Computed values

## KCrS₂ (potassium chromium disulfide) (space group No. 160), Ti at the Cr position, 1 of 7 replaced
GGA-PBEsol results
remark: doubtful: the cell isn't fully relaxed
net spin magnetization integrated over the cell: 17 μ_B
max. atomic spin moment ms: 2.782 μ_B